DFT results

Formula & Symmetry & System & Theory & Remark & Result \\
\hline
hexagonal Mg4IrPdSi2(10-10) surface & P-6m2 & a half-occupied layer of Si termination above Mg2Ir & r²SCAN & - & E_vac − E_F 4.09 eV \\
β-Ga2O3 & - & Zr_Ga–Zr_Ga pair & r²SCAN & - & pair binding energy ((Zr_Ga-Zr_Ga)⁺² from Zr_Ga⁺¹ + Zr_Ga⁺¹, energy cost of separating the pair) -0.24 eV \\
monoclinic Ca2Pd2In(001) surface & C2/c & a half-occupied layer of In termination above Ca & r²SCAN & - & surface relaxation Δz of the outer In atoms (relative to the slab center, outward positive) -0.09 angstrom \\
cubic Ba2TiSnO6 & Fm-3m & Sn_Ba center & r2SCAN with HSE06 band edges & further charges may be stable & (+2/0) CTL above the VBM 1.57 eV; (+2/0) CTL below the CBM 2.92 eV \\
orthorhombic HfO2 & Pca21 & sodium interstitial migration, polar orthorhombic, singly positive & HSE06 & 2 of the search's elastic bands or relaxations gave no result, which could hide a lower path & migration energy along [0 0 1] 2.11 eV \\
monoclinic InTaO4 & - & V_O center, site 4g at 0.24 0.12 0.6 & r2SCAN with HSE06 band edges & further charges may be stable & no. of unpaired electrons for defect charge +2 0.00; no. of unpaired electrons for defect charge 0 0.00; no. of unpaired electrons for defect charge -1 1; no. of unpaired electrons for defect charge -2 0.00 \\
monoclinic Sb2AsS2 & C2/m & H_i center, in the growth that favours it most & r2SCAN+rVV10 with HSE06 band edges & - & formation energy for E_F in the middle of the band gap 1.22 eV \\
Ca0.75Sr0.25V4O9 & P4/n & random alloy & r2SCAN+U & - & average Ca–O nearest-neighbor distance 2.45 angstrom; average Sr–O nearest-neighbor distance 2.54 angstrom \\
Zr2PdH2 & I4/mmm & (101) surface, ending in half a plane of Pd over H & r²SCAN & - & E_vac − E_F 3.91 eV \\
Zn0.875Mg0.125V2O4 & I41/a & random substitutional alloy & r2SCAN+U & - & average Zn–O nearest-neighbor distance 1.97 angstrom; average Mg–O nearest-neighbor distance 1.97 angstrom \\
CuScHfSe4 & Imma & Nb on Hf's site, in the growth that favours it most & r2SCAN with HSE06 band edges & - & formation energy for E_F in the middle of the band gap 1.14 eV \\
Mn4Co3 & R-3 & (10-11) surface, ending in half a plane of Mn over Mn and Co & r²SCAN & - & direction-averaged surface stress (tensile positive) 0.5 N/m \\
BaW2TeO9 & P21 & interstitial H, in the growth that favours it most & r2SCAN with HSE06 band edges & - & E_form at the VBM (q = +1) -1.90 eV; E_form at the VBM (q = 0) 1.50 eV; E_form at the VBM (q = -1) 5.22 eV \\
2H-AgInO2(21-30) surface & - & AgO2 termination above 2 In, from the bulk band edges & r²SCAN & - & electron affinity χ 4.58 eV \\
rhombohedral ordered Cd0.5Zn0.5Te & R3m & - & r2SCAN+rVV10 with HSE06 band edges & - & p-type pinning level above the valence band edge -0.42 eV; n-type doping limit below the CBM 0.02 eV \\
orthorhombic ZrP2S7 & Fddd & V_S⁰ center, site 32h at 0.09 0.34 0.73, S-rich & r2SCAN+rVV10 & - & formation energy without structural relaxation 1.64 eV; change in total magnetic moment 0.0 μ_B \\
stibnite Sb2S3 & - & P_S center, site 4c at 0.38 0.25 0.56 & r2SCAN+rVV10 with HSE06 band edges & - & (+3/+1) CTL above the VBM 0.68 eV; (+3/+1) CTL below the CBM 1.15 eV; (+1/−1) CTL above the VBM 0.83 eV; (+1/−1) CTL below the CBM 1.00 eV \\
Mg2VN3 & C2/c & (20-1) surface, ending in Mg2VN3 over Mg2VN3 & r²SCAN & - & specific surface energy 0.70 J/m2 \\
tetragonal MgCdZn2Te4 & I-42m & Li_Mg center, in the growth that favours it most & r2SCAN+rVV10 with HSE06 band edges & - & E_form at the VBM (q = +1) 1.15 eV; E_form at the VBM (q = 0) 1.05 eV; E_form at the VBM (q = -1) 1.13 eV \\
monoclinic AlTaO4 & C2/m & Si_Al center & r2SCAN with HSE06 band edges & further charges may be stable & zero-phonon line energy E_ZPL for capture of a hole by the defect with charge 0 4.97 eV; relaxation energy for hole capture in charge state 0 0.91 eV; mean phonon energy ħω for hole capture at q = 0 90 meV; Huang–Rhys factor S (lower bound, hole capture, q = 0) 10.2; classical activation energy for non-radiative capture of a hole by the defect with charge 0 4.52 eV; luminescence peak if a centre of charge 0 captures a hole radiatively 4.06 eV \\
ZnSe & - & Al_Zn–Li_Zn pair & r²SCAN & - & lowest obtained energy ΔE_min at 5.67 Å defect spacing and charge 0, measured from the closest-pair configuration 0.13 eV \\
orthorhombic TaRuS4 & Amm2 & - & r2SCAN+rVV10 & - & monolayer thickness t (top to bottom atomic plane) 3.13 angstrom; stacking period per layer in the parent crystal 6.13 angstrom; d_min (interlayer, atom to atom) 3.51 angstrom \\
monoclinic SnB2S4(010) surface & P21/c & S termination above B, from the bulk band edges & r²SCAN & - & electron affinity χ 3.71 eV \\
orthorhombic PdSe2(001) surface & - & Se termination above Pd & r2SCAN+rVV10 & - & direction-averaged surface stress (tensile positive) 0.5 N/m \\